PBEsol on HSE06 geometries predicts that interstitial H (charge +1; 4.0 Å into the amorphous HfO2 from the interface; nearest its centre are H at 0.0 Å, O at 1.0 Å and O at 2.0 Å) in a stack of a-HfO<sub>2</sub> on a-SiO<sub>2</sub> (remark: atoms' shifts narrowly missed their lab check; one small model of the interface; includes a wider rearrangement of the stack) has an initial-state Hf 4f binding-energy shift caused by the defect (one atom 2.8 Å from the defect's centre, the lower in value of 2 sorts there) of 0.29 eV, an initial-state Hf 4f binding-energy shift caused by the defect (one atom 2.8 Å from the defect's centre, the higher in value of 2 sorts there) of 0.49 eV, an initial-state O 1s binding-energy shift caused by the defect (one atom 2.8 Å from the defect's centre) of 0.16 eV, an initial-state O 1s binding-energy shift caused by the defect (one atom 3.2 Å from the defect's centre) of 0.33 eV, an initial-state Hf 4f binding-energy shift caused by the defect (mean over 2 atoms 3.3 Å from the defect's centre) of 0.15 eV and an initial-state O 1s binding-energy shift caused by the defect (one atom 3.4 Å from the defect's centre, the lower in value of 2 sorts there) of 0.11 eV.
harmonic transition-state theory on RPBE//rev-vdW-DF2 gives CH<sub>3</sub>NCH* → CH<sub>3</sub>NC* + H* on the Si-terminated Mo<sub>5</sub>Si<sub>3</sub>(110) surface (remark: the barrier may be too low, as DFT didn't follow the whole path; a much lower path may exist) a log10 of the forward rate constant in s⁻¹ (200 °C) of 6.9, a log10 of the forward rate constant in s⁻¹ (300 °C) of 8.3, a log10 of the forward rate constant in s⁻¹ (400 °C) of 9.3 and a log10 of the backward rate constant in s⁻¹ (300 °C, per site at unit coverages) of 7.6.
PBEsol on rescaled r2SCAN geometries predicts that the V_Al–I complex in nickel monoaluminide (Pm-3m) (remark: not checked against measurements; the lowest interstitial has a host atom off its site, which may take a high barrier to reach; the small cell strains the interstitial, raising its energy; the lone vacancy reconstructs, with one Ni atom moved from its own site to a site of Al) has a log10 of the vacancies per host atom needed to trap half of the I (100 °C) of -88.7, a log10 of the vacancies per host atom needed to trap half of the I (400 °C) of -48.1 and a log10 of the vacancies per host atom needed to trap half of the I (800 °C) of -29.2.
r2SCAN with HSE06 band edges gives a Ni substitutional on Ta in ferroelectric lithium tantalate (R3c) (remark: less sure for a partly filled d or f shell; the host's gap is unsure; this method missed its lab check) a transition level above valence band (+2/+1) of 1.17 eV, a transition level below conduction band (+2/+1) of 4.26 eV, a transition level above valence band (+1/-1) of 1.33 eV and a transition level below conduction band (+1/-1) of 4.11 eV.
r2SCAN+rVV10 gives wurtzite AlN with Fe on 25% of the cation sites (stress-free, one quasi-random Al36Fe12N48 cell) (remark: this method missed its lab check; the gap is narrow, which makes responses unsure; an electronic state is unsure) an optical permittivity perpendicular to c of 5.27 and an optical permittivity along c of 5.59.
r2SCAN on HSE06 geometries predicts that Hg on Al's site in α-Al2O3 (R-3c) (charge +2, spin 1/2, about C1 symmetry, nucleus: O with 3 Al at 1.93 to 2.11 Å and 1 Hg at 2.05 Å, 2.68 Å from the atom with the most spin) (remark: in a test radical the isotropic part was over 25% off the all-electron value) has an isotropic ¹⁷O hyperfine coupling a of -12.7 MHz and an axial ¹⁷O hyperfine coupling b (A∥ = a + 2b) of -9.13 MHz.
r2SCAN+rVV10 predicts that a neutral Pb atom on Si's site in H-covered Si(001)-2×1, strained by +1.5% in its plane (2.44 nm² cell) (remark: this method missed its lab check) has a segregation energy from the ninth atomic layer to the top atomic layer (negative if favourable) of -0.06 eV, a segregation energy from the ninth atomic layer to the second atomic layer (negative if favourable) of -0.27 eV, a segregation energy from the ninth atomic layer to the third atomic layer (between the dimer rows) (negative if favourable) of -0.36 eV, a segregation energy from the ninth atomic layer to the third atomic layer (under a dimer row) (negative if favourable) of 0.12 eV, a segregation energy from the ninth atomic layer to the fourth atomic layer (between the dimer rows) (negative if favourable) of -0.27 eV and a segregation energy from the ninth atomic layer to the fourth atomic layer (under a dimer row) (negative if favourable) of 0.21 eV.
transition-state theory on r2SCAN+rVV10 predicts that the reaction Al-N + H2S → Al-SH + H-N of one molecule with one Al-N bond in AlN in the amorphous state (at one 1.81 Å bond picked for a low transition state and for a low product, with the attacked Al bonded to 4 N, and the leaving N to 4 Al at angles of 86°, 109° and 126° to the bond) (remark: not checked against measurements; a learned potential made the glass; other bonds change too; the attacked bond doesn't fully break; no tunnelling or back reaction) has a log10 of the prefactor in s⁻¹ (including the zero-point term, 25 °C) of 14.1, a log10 of the prefactor in s⁻¹ (including the zero-point term, 400 °C) of 13.6 and a log10 of the prefactor in s⁻¹ (including the zero-point term, 900 °C) of 13.5.